Simulation summary

Q: What does HSE06 fit to orders, Monte Carlo give for rhombohedral molybdenum(III) fluoride (R-3c, no. 167) (transition: Néel)?
A: The Néel temperature TN from a fit to HSE06 energies of magnetic orderings is 80 K.
In the lab, it shows a Néel temperature of 185 K (NMR).

Task: estimate the HSE06 fit to orders, Monte Carlo result for calcite-type iron(III) borate (transition: Néel).
Answer: Néel temperature TN from a fit to HSE06 energies of magnetic orderings 269 K
In experiments on it, the Néel temperature is 348.35 K (single crystal).

Task: estimate the HSE06 fit to orders, Monte Carlo result for K2CoPt2S4 (C2/m) (transition: Néel).
Answer: Néel temperature TN from a fit to HSE06 energies of magnetic orderings 19 K